Q: What does hybrid DFT (HSE06) give for the (111) face of titanium telluride (Ti₃Te) (space group Pm3̄m, cubic) (7.1 Å thick film)?
A: The DOS within ~0.2 eV of EF is 1.081 states/eV per atom.

Q: What does hybrid DFT (HSE06) give for the (101̄1) face of cobalt antimonide (Co₂Sb₃) (space group R3̄c, rhombohedral) (7.9 Å thick film)?
A: The DOS within ~0.2 eV of EF is 0.567 states/eV per atom.

Task: estimate the v2-sregTM result for a (100)-oriented GaIn₂Te₂Se surface (space group I4mm, tetragonal) (8.4 Å thick film).
Answer: DOS within ~0.2 eV of EF 0.362 states/eV per atom

Task: estimate the DFT (LDA) result for the (101) surface of Au8Al (space group I4/mmm) (10.8 Å film).
Answer: DOS within ~0.2 eV of EF 0.339 states/eV per atom

Task: estimate the DFT (PBEsol) result for the (110) face of yttrium gold germanide (Y₃Au₂Ge₄) (space group C2/m, monoclinic) (8.0 Å thick film).
Answer: DOS within ~0.2 eV of EF 0.326 states/eV per atom

Task: estimate the DFT (PBEsol) result for the (100) surface of Pt4ZnAl3 (space group I4/mmm) (6.0 Å film).
Answer: DOS within ~0.2 eV of EF 0.436 states/eV per atom

Q: What does DFT (PBEsol) give for Ag₂SbS₃ (space group Imm2, orthorhombic) (remark: doubtful: the cell's symmetry or starting geometry may have kept it from a lower structure)?
A: The DOS within ~0.2 eV of EF is 0.257 states/eV per atom.

Task: estimate the hybrid DFT (HSE06) result for the (110) face of Mn-Fe-Ga compound Mn₂FeGa (space group Fm3̄m, cubic) (4.1 Å thick film).
Answer: DOS within ~0.2 eV of EF 0.317 states/eV per atom, spin polarisation in the vicinity of the Fermi level 18.04 % and largest atomic spin magnetic moment 3.870 μ_B

Task: estimate the DFT (r2SCAN) result for the (112̄0) face of niobium vanadium tungsten carbide (Nb₂VWC₃) (space group R3m, rhombohedral) (7.7 Å thick film).
Answer: DOS within ~0.2 eV of EF 0.474 states/eV per atom

Q: What does AM05 give for the (010) face of Hf-In compound HfIn₂ (space group Cmmm, orthorhombic) (13.5 Å thick film)?
A: The DOS within ~0.2 eV of EF is 0.415 states/eV per atom.

Q: What does MS1 give for the Ir-Pd compound Ir₈Pd (space group I4/mmm, tetragonal)?
A: The DOS within ~0.2 eV of EF is 1.017 states/eV per atom.

Q: What does HISS give for the (010) face of Ni-Ag-Sn-Bi compound Ni₃AgSn₂Bi (space group Cm, monoclinic) (6.3 Å thick film)?
A: The DOS within ~0.2 eV of EF is 0.396 states/eV per atom.

Task: estimate the HISS result for the Hf-Cu-Ga compound Hf₂Cu₂Ga (space group P4/mbm, tetragonal).
Answer: DOS within ~0.2 eV of EF 0.375 states/eV per atom

Q: What does DFT (PBEsol) give for a (100)-oriented NiLaGeN surface (space group P4/nmm, tetragonal) (7.6 Å thick film)?
A: The DOS within ~0.2 eV of EF is 0.559 states/eV per atom.

Task: estimate the r²SCAN+rVV10 result for the (010) face of La-Ni-Zn compound LaNi₂Zn₅ (space group Immm, orthorhombic) (10.8 Å thick film).
Answer: DOS within ~0.2 eV of EF 0.495 states/eV per atom

Task: estimate the SOGGA result for the Nb-Co-Zn compound Nb₂Co₃Zn₂ (space group R3̄m, rhombohedral).
Answer: DOS within ~0.2 eV of EF 0.507 states/eV per atom, spin polarisation in the vicinity of the Fermi level 15.84 % and largest atomic spin magnetic moment 0.905 μ_B